Simulation summary

Compound & Symmetry & System & Method & Remark & Result \\
\hline
PbHg$_{2}$I$_{6}$ & No. 15 & - & r2SCAN+rVV10 & - & magnetization M 0.0 μ_B/atom \\
Ti$_{5}$Si$_{4}$ & No. 62 & (120) surface & DFT (r2SCAN) & - & surface formation energy 2.1 J/m^2 \\
La$_{5}$CuAg$_{4}$ & No. 123 & - & DFT (r2SCAN) & - & magnetization M 0.0 μ_B/atom \\
Ag$_{6}$Mo$_{10}$O$_{33}$ & No. 2 & (010) surface & DFT (r2SCAN) & - & valence band maximum below the vacuum level 6.5 eV \\
Rb$_{4}$BiGa(IO$_{3}$)$_{10}$ & No. 5 & - & r2SCANh & - & calculated minimum direct band gap 4.47 eV; calculated E$_{g}$ (with SOC) 4.18 eV; D$_{calc}$ 4.89 g/cm³; decomposition energy (negative if stable) 18 meV/atom \\
Sr12Al14O33 & I-4 & Cd on Al's site & r2SCAN, against HSE06's band edges & - & E$_{A}$ − E$_{V}$ 1.11 eV; distance of the deepest charge transition level from the closer band edge 1.11 eV; defect PL peak position 0.48 eV; classical carrier capture barrier ΔE$_{b}$ 0.05 eV \\
Ba$_{3}$SnO$_{5}$ & No. 140 & (301) surface & DFT (r2SCAN) & may be polar & surface formation energy 0.7 J/m^2 \\
TlIn$_{2}$GaTe$_{4}$ & No. 23 & - & r2SCAN+rVV10 & - & formation energy E$_{f}$ of the most favorable swap defect between two different elements -0.01 eV \\
Ba23Sr8PdO32 & P4/mmm & - & r2SCAN0 & - & cell volume per atom 20 Å³/atom \\
CaCdSe2 & P-4m2 & (100) surface & r2SCAN+rVV10 & - & surface formation energy 0.5 J/m^2 \\
SrNiGa$_{3}$ & No. 107 & - & DFT (r2SCAN) & - & D$_{calc}$ 6.17 g/cm³; decomposition energy (negative if stable) 69 meV/atom; cohesive energy E$_{c}$ 3.45 eV per atom; total density of states (TDOS) at E$_{F}$ 0.48 per eV per atom \\
Sr$_{3}$Co(CN)$_{3}$ & No. 176 & - & the study of doping limits (r2SCAN, against HSE06's band edges) & - & n-type dopability limit below the conduction-band minimum (CBM) -0.104 eV; p-type doping limit above the VBM 0.30 eV \\
K$_{2}$AgVSe$_{4}$ & No. 70 & - & hybrid DFT (HSE06) & - & calculated energy gap 1.9 eV \\
Lu$_{7}$BiTa$_{8}$O$_{32}$ & No. 5 & - & r2SCANh & - & magnetization M 0.0 μ_B/atom \\
Sc2InSe4 & Cmcm & - & r2SCAN+rVV10 & - & D$_{calc}$ 5.27 g/cm³; decomposition energy (negative if stable) 95 meV/atom; cohesive energy E$_{c}$ 4.63 eV per atom; total density of states (TDOS) at E$_{F}$ 0.29 per eV per atom \\
FeAl$_{4}$ & No. 229 & - & DFT (r2SCAN) & - & maximum local moment m$_{max}$ 1.72 Bohr magnetons; μ$_{0M}$ 0.25 T; Fermi-level spin polarization magnitude 70 %; min(E$_{non}$-FM) − E$_{FM}$ 252 meV per magnetic atom \\